Calculated properties

Q: What does DD-PBE0 on r2SCAN geometries give for an extra gallium atom in phosphosilicate glass with a 1:8 P-to-Si ratio (for q = 0, averaged over cells with only the lowest-energy site of each counted) (remark: not checked against measurements; the glass is a bond-switching model)?
A: The solution energy relative to an isolated Ga atom is -0.20 eV.

Q: What does rev-vdW-DF2 give for the reaction Mo((CH3)3CN)2Cl2* + Al* → Mo((CH3)3CN)2Cl* + AlCl* on Mo(110) (remark: this method puts whole depositions too far uphill)?
A: The energy change of the surface reaction, each species adsorbed on its own is 0.20 eV.

Q: What does LAK on r2SCAN geometries give for a Zn atom (neighbours O at 1.94, 1.98, 2.06 and 2.10 Å; nearest metal Zn at 2.60 Å; 4.74 Å from the defect) at an O vacancy (charge +1; the missing O was bonded to 1 Ga and 2 Zn; nearest metals Ga at 1.8 Å, Zn at 2.1 Å, Zn at 2.2 Å, Ga at 2.9 Å and Ga at 3.3 Å) in amorphous Ga-Zn-O with Ga:Zn = 1:1 (remark: a learned potential made the glass; this form is never the stable one in HSE06)?
A: The s-orbital spin population in the atom's PAW sphere is 0.002 electrons, the p-orbital spin population in the atom's PAW sphere is 0.001 electrons and the d component of the site-projected spin magnetisation (PAW sphere) is 0.001 electrons.

Task: estimate the DD-PBE0 result for O vacancy in amorphous Ga–Zn–O with a cation ratio Ga:Zn of 1:2 (remark: a learned potential made the glass; not checked against measurements).
Answer: transition energy E(+2/0), standard deviation over sites 0.26 eV, standard deviation of the (+2/0) charge transition level over sites, after any downhill hop in each charge state 0.23 eV and SD over sites of the +2/0 charge transition level, without a site change between charge states 0.24 eV

Q: What does HSE06 give for Ni on Si's site in 4H-SiC (space group P63mc) (4H polytype, charge -2, spin 1, on the hexagonal site of Si, about C3v symmetry, nucleus: Si with 4 C at 1.81 to 1.91 Å, 3.05 Å from the atom with the most spin, mean of 3 alike)?
A: The atomic spin population (Voronoi partitioning) is 0.007 electrons, the s-orbital spin population in the atom's PAW sphere is 0.002 electrons, the p-orbital spin population in the atom's PAW sphere is 0.003 electrons and the Nd↑ − Nd↓ in the atom's PAW sphere is 0.001 electrons.

Task: estimate the HSE06 result for a B_{i} center in monoclinic hafnium dioxide (space group #14) (net spin moment: 0 μB for charge +3, 1 μB for charge +2, metastable defect configuration for charge +2) (remark: one charge is never the lowest (negative U)).
Answer: total mass-weighted distortion ΔQ (+3/+2) 2.95 amu^½ Å and largest shift in atomic position between the relaxed +3 and +2 charge states 0.15 Å

Task: estimate the B2GP-PLYP-D3(BJ)//ωB97X-D3(BJ) result for the gas-phase dissociative electron attachment e⁻ + AlClI → AlI⁻ + Cl (remark: not checked against measurements).
Answer: 0 K thermochemical limit for the reaction 2.65 eV

Task: estimate the r2SCAN result for a free-standing 0.77 nm thick (100) film of NiSi (space group Pnma) (12 atomic layers, both faces Si-terminated and cut 0.87 Å above the next Ni layer, with 5.4 F atoms/nm² adsorbed in an ordered layer on the top face, 300 K, current along [010], by projection on atomic spheres).
Answer: layer-resolved ballistic conductance fraction (layer 6 from the top, Ni plane) 11.1 %, layer-resolved ballistic conductance fraction (layer 7 from the top, Ni plane) 10.6 %, layer-resolved ballistic conductance fraction (layer 8 from the top, Si plane) 2.7 %, layer-resolved ballistic conductance fraction (layer 9 from the top, Si plane) 3.3 %, layer-resolved ballistic conductance fraction (layer 10 from the top, Ni plane) 13.1 % and layer-resolved ballistic conductance fraction (layer 11 from the top, Ni plane) 19.4 %

Q: What does PBE0-D3(BJ)//ωB97X-D3(BJ) give for the gas-phase reaction Ru(EtCp)2 + SiH(NH2)3 → RuH(EtCp) + Si(NH2)3(cyclo[C(CH2CH3)CHCHCHCH]) (second reactant: a molecular model of a hydride on nitride; surface modeled: silicon nitride) (remark: not checked against measurements; the saddle lies below the separated products; another of the model's groups binds in the highest saddle, which may lie too low)?
A: The activation enthalpy ΔH‡ at 298 K for the singlet pathway from isolated reactants is 204.3 kJ mol⁻¹.

Task: estimate the r2SCAN+rVV10//rev-vdW-DF2 result for atomic H adlayer on N/Ti-terminated TiN(100) (in-plane cell area 1.07 nm²) (remark: not checked against measurements).
Answer: average formation energy per adsorbed species at 0.9 per square nanometre, relative to H2 in the gas phase 0.09 eV, average formation energy per adsorbed species at 3.7 per square nanometre, relative to H2 in the gas phase 0.25 eV, average formation energy per adsorbed species at 5.6 per square nanometre, relative to H2 in the gas phase 0.27 eV, average formation energy per adsorbed species at 9.3 per square nanometre, relative to H2 in the gas phase 0.28 eV and average formation energy per adsorbed species at 11.2 per square nanometre, relative to H2 in the gas phase 0.33 eV

Q: What does PBE0-D3(BJ) give for gaseous GaMe2Br?
A: The molecular dipole moment is 2.93 D, the HOMO energy, E_HOMO is -7.56 eV, the theoretical E_LUMO − E_HOMO is 6.58 eV, the ZPE is 190.2 kJ mol⁻¹, the standard molar entropy S°_m(298 K) is 367 J/(mol K) and the harmonic wavenumber of the strongest infrared band is 785 cm^-1.

Task: estimate the B3LYP-D4/C-PCM result for the aqueous cleavage of the Al-O bond of [Al(OH)3-OSi(OH)3]⁻ (a cluster model of a silicate of Al) by H3PO4 (3 further explicit waters, etchant at 1 mol/L, a path on which the metal first binds the new group) (remark: this method missed its lab check; the metal has fewer neighbors than in many solids, so may react far more easily than its film; the metal may hold too few waters; ωB97M-V's barriers on metals are below measured ones; forms with a further bridge, which can be much lower, were left out).
Answer: Gibbs free energy increase at 25 °C between the two points that define the ωB97M-V barrier 49.8 kJ mol⁻¹

Task: estimate the RPBE//rev-vdW-DF2 result for CHNH2 adspecies on the Si termination of tetragonal WSi2(112) (remark: the same calculation in rev-vdW-DF2 missed its lab check; the surface itself rearranges).
Answer: formation energy E_f with respect to gaseous CH4, NH3 and H2 1.83 eV

Q: What does scalar-relativistic CCSD(T) give for the Kr + Te system (two neutral atoms in free space) (lowest state found, head-on (180° c.m. scattering), c.m. energies) (remark: not checked against measurements)?
A: The distance of closest approach r0 at E = 1 eV is 2.682 Å, the distance of closest approach r0 at E = 3 eV is 2.185 Å, the distance of closest approach r0 at E = 10 eV is 1.845 Å, the distance of closest approach r0 at E = 30 eV is 1.552 Å, the distance of closest approach r0 at E = 100 eV is 1.225 Å and the distance of closest approach r0 at E = 300 eV is 0.944 Å.

Task: estimate the HSE06//r2SCAN+rVV10 result for the reaction HCl(g) → HCl(surface, split or whole) on initially bare α-Al2O3(0001), after adsorbing 5.1 HCl per nm² (1.37 nm² cell) (remark: not checked against measurements).
Answer: cumulative average reaction energy up to this coverage, starting from zero -1.83 eV and incremental reaction energy, averaged from 2.9 per nm² up to this coverage -1.66 eV

Q: What does HSE06 on r2SCAN geometries give for an In atom (bonded to 6 O at 2.09 to 2.36 Å) in amorphous In-Ga-Zn oxide (In:Ga:Zn = 2:3:1) (defect-free, quenched sample 2) (remark: such values missed their lab check, which had only other elements; a learned potential made the glass)?
A: The indium-115 quadrupolar coupling C_Q is 135 MHz.

Q: What does PBEsol ΔSCF on r2SCAN+rVV10 geometries give for an F atom (bonded to Nb; F-Nb 1.84 Å; one of 3 alike) of gaseous niobium pentafluoride (NbF5) (isolated molecule) (remark: its lab check passed, but lacked some of these elements)?
A: The F 1s binding energy (referenced to the vacuum level, calibrated to one measured line) is 693.24 eV and the F 1s binding energy shift relative to F bonded to H in gas-phase HF is -1.06 eV.

Q: What does HSE06-D3(BJ)//r2SCAN+rVV10 with a CCSD(T) cluster correction give for the etch step (*O)3SiF + CF2(g) → (*O)2SiF-CF2-*O (CF2 inserting into the Si-O back bond) on α-cristobalite SiO2(101) surface with 4.9 single silanols/nm² (simulation cell of 1.63 nm²) (remark: not checked against measurements)?
A: The reactant adsorption energy (negative if bound) is -0.40 eV and the reaction energy from separated reactants to product is -0.45 eV.

Task: estimate the optB88-vdW//r2SCAN+rVV10 result for the reaction HfCl4 → HfCl3* + Cl* at a full inhibitor layer of butanethiol (bound by BuSH → C4H9S* + ½ H2; 5.7 per nm²), less one molecule per cell, on clean Ru(0001) (A = 1.57 nm² per cell) (remark: not checked against measurements; the top may be a constrained point on the way into the layer).
Answer: transition-state energy relative to the separated reactants 0.06 eV and change in transition-state energy due to the inhibitor (inhibited − uninhibited, most favorable site on each) 2.30 eV

Q: What does ωB97M-V//ωB97X-D3(BJ) give for the gas-phase dissociative electron attachment e⁻ + Me2O → CH2OMe⁻ (rearranged) + H (parent molecule: dimethyl ether) (remark: not checked against measurements)?
A: The 0 K thermochemical limit for the reaction is 2.28 eV.

Q: What does r2SCAN + Boltzmann transport with a constant mean free path give for LiPd2Tl (space group I4/mmm) (r2SCAN structure) (remark: not checked against measurements)?
A: The [ρ(B) − ρ(0)]/ρ(0) (orbital, B ⊥ J, mean of three axes, Bλ = 100 T nm) is 0.62 %, the [ρ(B) − ρ(0)]/ρ(0) (orbital, B ⊥ J, mean of three axes, Bλ = 1000 T nm) is 21 %, the longitudinal orbital magnetoresistance Δρ/ρ at Bℓ = 100 T nm, averaged over three axes is 0.34 % and the longitudinal orbital magnetoresistance Δρ/ρ at Bℓ = 1000 T nm, averaged over three axes is 9.4 %.

Q: What does PBE0-D3(BJ)/SMD//B3LYP-D4 give for the aqueous cleavage of the Si-O bond of Si(OH)3-OH by HF with H3O⁺ (3 further explicit waters, etchant at 1 mol/L, its parts already together, associative path) (remark: this method missed its lab check; the change with temperature is unreliable)?
A: The decadic logarithm of the Eyring–Polanyi rate per bond in s⁻¹ at 80 °C with the pre-formed etchant complex at 1 mol dm⁻³ is 2.1.

Q: What does B2GP-PLYP-D3(BJ)//ωB97X-D3(BJ) give for the Cl⁻ + SnH⁺ ion-pair channel of gas-phase SnHCl under electron impact (remark: not checked against measurements)?
A: The 0 K thermochemical limit for the reaction is 7.58 eV.

Q: What does r2SCAN give for oxygen incorporated interstitially at the coincidence phase boundary between (111)-oriented Al3Sc and Ti-terminated, (111)-oriented TiN (area per solute 0.87 nm², supercell with 1:4 surface cells, rotation angle 0°, in-plane strains in TiN of -3.4% and -3.4%) (remark: not checked against measurements; an idealized interface, with no sites tried inside the TiN)?
A: The ground-state-site segregation energy from an interstitial site in bulk Al3Sc (negative if energetically favourable) is -0.51 eV.